compound  space group  system  method  result  observed
Ta2BeSiO8  I-4m2, No. 119  temperature: 300  Boltzmann equation in the hybrid HSE06  mean lattice thermal conductivity at 300 K by the Boltzmann equation in HSE06 14.95 W/(m K); lattice thermal conductivity in HSE06 at 300 K in the worst direction 13.7 W/(m K); ratio of the best direction's lattice thermal conductivity to the worst's at 300 K by the Boltzmann equation in HSE06 1.14; mean width of the phonons, as a share of their frequency, at 300 K by the Boltzmann equation in HSE06 1.30 %; share of the lattice thermal conductivity that is tunnelling between modes at 300 K by the Boltzmann equation in HSE06 2.62 %  -
ScTeCl  Pmmn, No. 59  -  optB86b-vdW  energy of formation -1.71 eV per atom  -
Al4MoW3B4  Pmm2, No. 25  -  DFT-r2SCAN  energy of formation -0.37 eV per atom  -
CdMgO2  R-3m, No. 166  -  DFT-r2SCAN  shear modulus 77 GPa; Young's modulus 198 GPa  -
TaAgCs2Te4  Fddd, No. 70  -  r2SCAN+rVV10  energy of formation -0.80 eV per atom  -
AlIn3F6(10-11) slab  R-3, No. 148  -  DFT-r2SCAN  surface energy 0.07 J/m²  -
GaAl2P3  Amm2  -  DFT-HSE06  calculated least direct gap 2.36 eV  -
hcp Al  P63/mmc  -  DFT-r2SCAN  London penetration depth without defects in r2SCAN, with any correction for spin-orbit coupling 19 nm; coherence length without defects in r2SCAN, with any correction for spin-orbit coupling 1944 nm; product of λ and the phonons' mean square energy in r2SCAN, with any correction for spin-orbit coupling 366 meV²; logarithmic mean energy of the phonons that couple 24.3 meV  -
WCaN2  P2_1/m, No. 11  -  DFT-r2SCAN  bulk modulus 218 GPa  -
Cu2MgTiO4  P2/m  -  r2SCAN+U  electronic permittivity 5.86; lowest optical vibration at Γ 53 cm⁻¹; highest vibration at Γ, with the longitudinal shift 771 cm⁻¹; lowest polar vibration 53 cm⁻¹; static birefringence 3.05  -
BiTlRh2Zr2Li2  I-42d, No. 122  -  DFT-r2SCAN  volume 17.3 Å³ per atom  -
Nb3Zr(331) slab  Fm-3m, No. 225  -  DFT-r2SCAN  work function 3.87 eV  -
KCu6Se2  P4/mmm  -  DFT-r2SCAN  volume 16.9 Å³ per atom  -
Nb5Ti(0001) slab  P-3m1, No. 164  -  r2SCAN+rVV10  work function 3.73 eV  -
Bi15YO24  Pm, No. 6  -  DFT-r2SCAN  volume 17.1 Å³ per atom  -
NbAgO3  R3c, No. 161  -  DFT-r2SCAN  density 6.73 g/cm³; energy above competing phases 15 meV/atom; cohesive energy 5.64 eV/atom  NbAgO3 (perovskite type): density 6.782 g/cm³ (X-ray cell volume)